| formula | case | theory | remark | Ru 3d5/2 core-level binding energy relative to EF (calibrated against one experimental peak) [eV] | Ru 3d5/2 core-level shift with respect to the substrate line [eV] | initial-state component of the Ru 3d5/2 binding energy shift with respect to the substrate line [eV] | final-state component of the Ru 3d5/2 CLS (referenced to the substrate line) [eV] |
|---|---|---|---|---|---|---|---|
| Ru(0001) surface with a 1/4 ML p(2×2) oxygen adlayer in hcp hollow sites | surface Ru atom (bonded to 9 Ru, and to N of the adsorbate; 1.1 Å below the adsorbate-free surface's top heavy atom) beside intact adsorbed NMe3, coverage 0.99 per nm² | r²SCAN ΔSCF on r²SCAN+rVV10 geometries | its lab check passed, but had no case like this | 279.62 | -0.38 | -0.34 | -0.04 |